Simulation summary

formula & space group & system & method & result \\
\hline
CoPdSi & F$\bar{4}$3m & - & DFT-LDA & mean atomic volume 13.1 Å^3/atom \\
AlAs$_3$In$_3$P & R3m & uniaxial strain ∥ [1$\bar{1}$00]: +3%, transverse dimensions constant & r2SCAN+D4 & calculated E$_{gap}$ 0.57 eV \\
Br$_2$ILa & Cmc2$_1$ & +2% [100] uniaxial strain & r2SCAN+D3(BJ) & longest I–X distance (X = first-shell neighbor) 3.360 Å; avg. transverse strain ε$_T$ -0.650 % \\
As$_2$BaO$_8$Zr & P$\bar{3}$m1 & - & PBEsol0 & calculated E$_g$ (direct) 6.464 eV; isotropic shear modulus μ (Hill approximation) 37.47 GPa; Young's modulus (Voigt–Reuss–Hill average) 94.49 GPa; elastic constant C$_{11}$ 152.0 GPa; elastic constant C$_{12}$ 76.92 GPa; elastic constant C$_{13}$ 26.17 GPa \\
SiTi$_2$ & P4/nmm & - & r²SCAN & (ρλ)_c 21.68 10⁻¹⁶ Ω m² \\
AgCuTa & P4/nmm & - & DFT-LDA & calculated E$_{gap}$ 0.00 eV \\
GaNiZn & Amm2 & - & r2SCAN+rVV10 & D(E) averaged from about 0.2 eV below to about 0.2 eV above E$_F$ 0.377 states/eV per atom \\
Ba2AuAs & R-3m & - & BEEF-vdW & bulk modulus B 22 GPa \\